| Compound | Symmetry | Functional | Calculated E_gap [eV] |
|---|---|---|---|
| Cd2SnPbPAs3 | P1 | DFT (r2SCAN) | 0.00 |